We ran HSE06 on H-containing B_Si complex near the SiO₂/Si(001) interface (model no. 2) (0.6 Å into the amorphous SiO2 from interface 1) (remark: one site in one model; not checked against measurements) and found that its E(products) − E(reactants) for passivation by atom exchange with molecular H₂, with εF at silicon midgap is -0.80 eV.